DFT results

BaSeBr [Immm, #71], keeping the BaSeI lattice by r²SCAN => low-frequency dielectric constant 9.4